crystal & system & functional & remark & result \\
\hline
a parallel bilayer of CdCl2 on HfSe2 midway between AbC AbC and AbC BcA stacking & sites lettered from the bottom, anions in capitals, strained to a common lattice & LDA & not checked against measurements & E$_{rel}$ (reference: AbC AbC stacking) 17.87 meV per unit cell; interlayer gap Δz between the interfacial atomic planes 3.068 angstrom; potential step ΔV (upper minus lower vacuum) 70.0 mV \\
a parallel bilayer of MgBr2 on ZrSe2 with its upper layer shifted 1/6 of the cell's long diagonal from AbC CaB stacking & sites lettered from the bottom, anions in capitals, strained to a common lattice, AbC AbC is at 1/3 & r2SCAN+rVV10 & not checked against measurements & E$_{rel}$ (reference: AbC AbC stacking) 40.39 meV per unit cell; interlayer gap Δz between the interfacial atomic planes 3.580 angstrom; potential step ΔV (upper minus lower vacuum) 109.8 mV \\
bilayer with SnSe$_2$ below and SnSSe above, AbC CaB stacking, SnSSe layered S-Sn-Se from the bottom & bottom-up stacking notation, uppercase anions, strained into a commensurate 1×1 cell & HSE06-D3(BJ) on r2SCAN+rVV10 geometries & not checked against measurements; sensitive to the layer spacing, which this method didn't relax & E$_{rel}$ (reference: AbC AbC stacking) 134.67 meV per unit cell \\
1L MgBr$_2$ on 1L SnSe$_2$ in parallel orientation with AbC BcA registry & bottom-up stacking notation, uppercase anions, strained into a commensurate 1×1 cell & r2SCAN+rVV10 & not checked against measurements & E$_{rel}$ (reference: AbC AbC stacking) 2.63 meV per unit cell; interlayer gap Δz between the interfacial atomic planes 3.306 angstrom; potential step ΔV (upper minus lower vacuum) 103.3 mV; rigid-layer shear mode frequency 13.4 cm^-1; LB mode frequency (rigid-layer approximation) 27.9 cm^-1; electron transfer from the bottom layer to the top layer -2.75 ×10¹² cm⁻² \\
bilayer with HfS$_2$ below and PtSSe above, AbC CaB stacking, PtSSe layered S-Pt-Se from the bottom & bottom-up stacking notation, uppercase anions, strained into a commensurate 1×1 cell & LDA & not checked against measurements & E$_{rel}$ (reference: AbC AbC stacking) 96.91 meV per unit cell; interlayer gap Δz between the interfacial atomic planes 3.452 angstrom; potential step ΔV (upper minus lower vacuum) 797.9 mV \\
1L MgCl$_2$ on 1L PtS$_2$ in parallel orientation with AbC BcA registry & bottom-up stacking notation, uppercase anions, strained into a commensurate 1×1 cell & optB86b-vdW & not checked against measurements & E$_{rel}$ (reference: AbC AbC stacking) 2.34 meV per unit cell; interlayer gap Δz between the interfacial atomic planes 3.095 angstrom; potential step ΔV (upper minus lower vacuum) 145.7 mV; rigid-layer shear mode frequency 18.1 cm^-1; LB mode frequency (rigid-layer approximation) 37.4 cm^-1 \\
parallel-stacked CdCl$_2$ on top of ZrSe$_2$ with AbC CaB stacking & bottom-up stacking notation, uppercase anions, strained into a commensurate 1×1 cell & HSE06-D3(BJ) on r2SCAN+rVV10 geometries & not checked against measurements; sensitive to the layer spacing, which this method didn't relax & E$_{rel}$ (reference: AbC AbC stacking) 94.49 meV per unit cell \\
a bilayer of ZrSSe (Se-Zr-S from the bottom) on PtSe2 in AbC BcA stacking & sites lettered from the bottom, anions in capitals, strained to a common lattice & r2SCAN+rVV10 & not checked against measurements & E$_{rel}$ (reference: AbC AbC stacking) 21.53 meV per unit cell; interlayer gap Δz between the interfacial atomic planes 3.190 angstrom; potential step ΔV (upper minus lower vacuum) 42.1 mV; rigid-layer shear mode frequency 12.6 cm^-1; LB mode frequency (rigid-layer approximation) 29.7 cm^-1; electron transfer from the bottom layer to the top layer 0.16 ×10¹² cm⁻² \\
a parallel bilayer of CdI2-type ZnBr2 on PtSe2 with its upper layer shifted 5/12 of the cell's long diagonal from AbC CaB stacking & sites lettered from the bottom, anions in capitals, strained to a common lattice, AbC AbC is at 1/3 & r2SCAN+rVV10 & not checked against measurements & E$_{rel}$ (reference: AbC AbC stacking) 7.06 meV per unit cell; interlayer gap Δz between the interfacial atomic planes 3.299 angstrom; potential step ΔV (upper minus lower vacuum) 186.0 mV \\
PtSSe monolayer (Se-Pt-S from the bottom) on ZrS$_2$, the upper layer displaced by 5/12 of the long diagonal of the cell relative to AbC CaB stacking & ABC notation read from the bottom, anion planes capitalized, common strained lattice, AbC AbC reached at 1/3 & r2SCAN+rVV10 & not checked against measurements & E$_{rel}$ (reference: AbC AbC stacking) 12.28 meV per unit cell; interlayer gap Δz between the interfacial atomic planes 3.104 angstrom; potential step ΔV (upper minus lower vacuum) -663.0 mV \\
bilayer of BiTeCl (Te-Bi-Cl from the bottom) in AbC CaB stacking & stacking notation starts at the bottom, capitals mark anions & rev-vdW-DF2 & not checked against measurements; sensitive to the choice of valence shells & E$_{rel}$ (reference: AbC AbC stacking) 90.04 meV per unit cell; interlayer gap Δz between the interfacial atomic planes 3.798 angstrom \\
a parallel bilayer of MgCl2 on ZrS2 with its upper layer shifted 5/12 of the cell's long diagonal from AbC CaB stacking & sites lettered from the bottom, anions in capitals, strained to a common lattice, AbC AbC is at 1/3 & r2SCAN+rVV10 & not checked against measurements & E$_{rel}$ (reference: AbC AbC stacking) 7.56 meV per unit cell; interlayer gap Δz between the interfacial atomic planes 3.149 angstrom; potential step ΔV (upper minus lower vacuum) 91.1 mV \\
PtSSe (S-Pt-Se from the bottom) on SnS$_2$ bilayer with the top layer displaced halfway from the AbC AbC toward the AbC BcA stacking & bottom-up stacking notation, uppercase anions, strained into a commensurate 1×1 cell & LDA & not checked against measurements & E$_{rel}$ (reference: AbC AbC stacking) 41.48 meV per unit cell; interlayer gap Δz between the interfacial atomic planes 2.795 angstrom; potential step ΔV (upper minus lower vacuum) 574.8 mV \\
bilayer with HfS$_2$ below and HfSSe above, AbC CaB stacking, HfSSe layered Se-Hf-S from the bottom & bottom-up stacking notation, uppercase anions, strained into a commensurate 1×1 cell & r2SCAN+rVV10 & not checked against measurements & E$_{rel}$ (reference: AbC AbC stacking) 75.34 meV per unit cell; interlayer gap Δz between the interfacial atomic planes 3.668 angstrom; potential step ΔV (upper minus lower vacuum) 47.3 mV \\
parallel bilayer of CdI2-type CaBr2 in AbC CaB stacking & stacking notation starts at the bottom, capitals mark anions & optB86b-vdW & not checked against measurements; sensitive to the choice of valence shells & E$_{rel}$ (reference: AbC AbC stacking) 67.21 meV per unit cell; interlayer gap Δz between the interfacial atomic planes 3.826 angstrom \\
bilayer of BiTeBr (Te-Bi-Br from the bottom) with its upper layer shifted 1/6 of the cell's long diagonal from AbC CaB stacking & bottom-up stacking notation with anions in capitals, the AbC AbC registry lies at 1/3 & r2SCAN+rVV10 & not checked against measurements & E$_{rel}$ (reference: AbC AbC stacking) 56.85 meV per unit cell; interlayer gap Δz between the interfacial atomic planes 3.636 angstrom; potential step ΔV (upper minus lower vacuum) -1575.7 mV \\
parallel-stacked MgCl$_2$ on top of SnS$_2$ with AbC CaB stacking & bottom-up stacking notation, uppercase anions, strained into a commensurate 1×1 cell & rev-vdW-DF2 & not checked against measurements & E$_{rel}$ (reference: AbC AbC stacking) 53.50 meV per unit cell; interlayer gap Δz between the interfacial atomic planes 3.663 angstrom; potential step ΔV (upper minus lower vacuum) 53.0 mV \\
a bilayer of HfSSe (Se-Hf-S from the bottom) on SnS2 midway between AbC AbC and AbC BcA stacking & sites lettered from the bottom, anions in capitals, strained to a common lattice & r2SCAN+rVV10 & not checked against measurements & E$_{rel}$ (reference: AbC AbC stacking) 20.30 meV per unit cell; interlayer gap Δz between the interfacial atomic planes 3.231 angstrom; potential step ΔV (upper minus lower vacuum) 54.6 mV \\